Computed values

With r2SCAN+U (U by linear response), we obtain for elpasolite CrF₆NaRb₂ (element: Cr) a band gap by r2SCAN with its own U alone of 6.22 eV.
Calculations on BeF₉Ni₂ (P1) (element: Ni) with r2SCAN+U (U by linear response) yield a band gap by r2SCAN with its own U alone of 1.82 eV.
With r2SCAN+U (U by linear response), we obtain for CrF₆LiMn (P4₂nm) (element: Mn) a band gap by r2SCAN with its own U alone of 4.70 eV.
Calculations on Br₃MnRb (P6₃/mmc) (element: Mn) with r2SCAN+U (U by linear response) yield a band gap by r2SCAN with its own U alone of 4.34 eV.